Simulation summary

Within harmonic transition-state theory on rev-vdW-DF2, conversion of the ring species cyclo[C(CHCH3)CHCHCHCHCH]* to cyclo[C(CHCH2)CHCHCHCHCH]* with release of H* onto Ru(0001) (remark: this method missed its lab check on barriers) is found to have a log10 of the forward rate constant in s⁻¹ (200 °C) of 7.8, a log10 of the forward rate constant in s⁻¹ (300 °C) of 8.7, a log10 of the forward rate constant in s⁻¹ (400 °C) of 9.4 and a log10 of the backward rate constant in s⁻¹ (300 °C, per site at unit coverages) of 4.6. Within harmonic transition-state theory on optB88-vdW//rev-vdW-DF2, the elementary step BHBr2* + * → BBr2* + H* on Mo(111) (remark: the same calculation in rev-vdW-DF2 missed its lab check on barriers; only an estimate, as no saddle converged; a reactant or product has no intact minimum; further bonds break past the saddle) is found to have a log10 of the forward rate constant in s⁻¹ (200 °C) of 5.9, a log10 of the forward rate constant in s⁻¹ (300 °C) of 7.2, a log10 of the forward rate constant in s⁻¹ (400 °C) of 8.1 and a log10 of the reaction probability per collision from the gas (300 °C) of 0.0.